DFT results

| Crystal | Symmetry | Case | experimental value | Theory | Remark | Result |
|---|---|---|---|---|---|---|
| Ti₂AgCu | P4mm | - | - | DFT (r2SCAN) | - | formation energy -0.08 eV/atom |
| Zn₃SSe₂ | I4̄m2 | - | - | DFT (PBE) | - | shear modulus (Hill average) 28.74 GPa; Young's modulus (Hill average) 74.45 GPa; elastic constant C11 106.4 GPa; elastic constant C12 27.53 GPa; elastic constant C13 48.44 GPa |
| B19′ NiTi | - | - | - | DFT (PBE) | - | lowest optical phonon at the zone centre (negative if imaginary) 150.0 cm⁻¹ |
| A-type lanthanum oxide | - | - | electronic permittivity 4 (refractive index squared), refractive index 1.89 (at 2000 nm) | DFT (PBEsol) | - | lowest optical phonon at the zone centre (negative if imaginary) 103.9 cm⁻¹; mean electronic relative permittivity 4.873; long-wavelength refractive index (mean over directions) 2.207; birefringence (extraordinary less ordinary index) -0.016 |
| MgCu3O4 | P-43m | at 16 GPa | - | DFT (PBE) | - | net magnetic moment 0.28 μB/atom |
| Na₃ScI₆ | Fm3̄m | under an applied pressure of 3 GPa | - | hybrid DFT (HSE06) | - | calculated band gap 3.16 eV |
| Ba₃ZrSn₂O₉ | P3̄m1 | - | - | DFT (r2SCAN) | doubtful | hole mass (harmonic mean over directions) 1.168 m_e |
| MnPtTe₂ | P3̄m1 | - | - | MACE-MPA-0 (machine-learned potential) | - | elastic constant C11 70.41 GPa; elastic constant C12 55.79 GPa; elastic constant C13 44.77 GPa; elastic constant C33 114.6 GPa; elastic constant C44 6.08 GPa |
| palladium monosilicide | F4̄3m | - | - | DFT (PBE) | - | density of states at the Fermi level 0.438 states/eV per atom; mean Fermi velocity 9.852 10⁵ m/s |
| LaLuO₂S | P3m1 | - | - | DFT (PBE) | - | shear modulus (Hill average) 16.10 GPa; Young's modulus (Hill average) 42.51 GPa; elastic constant C11 105.4 GPa; elastic constant C12 57.12 GPa; elastic constant C13 20.62 GPa |
| 10H-SiC | P3m1 | - | SiC (α, wurtzite, P63mc): electron mass 0.6 m_e | DFT (r2SCAN) | - | mean electron effective mass 0.47 m_e |
| ordered GeS₁.₅Se₀.₅ | - | two-dimensional crystal | - | LAK | - | calculated band gap 0.83 eV |
| NaMoO₃ | Pm3̄m | - | - | DFT-LDA | - | lattice constant a 3.836 Å; density 4.912 g/cm³; mean distance to the nearest neighbour 2.077 Å |
| PbSrTi₂O₆ | Pmm2 | cell parameters taken from PbSrHf₂O₆ | - | DFT (r2SCAN) | - | hole mass (harmonic mean over directions) 1.205 m_e |
| Fe2Co3Ag3 | P4mm | +1.5% uniaxial strain along [001] | - | DFT-LDA | - | net magnetic moment 1.22 μB/atom |
| ordered In₀.₇₅Ga₀.₂₅P₀.₇₅Sb₀.₂₅ | Pm | - | - | hybrid DFT (HSE06) | doubtful: the step to a band edge, which was taken from another method's bands, may not hold here | calculated band gap 0.00 eV |